crystal	symmetry	case	method	QTAIM charge of a single Hf atom 4.3 Å away from the defect centre [e]
monoclinic hafnium oxide	P2_1/c, #14	Al at the Hf position adjacent to Ta at the Hf position, in the q = 0 charge state	DFT-r2SCAN	2.65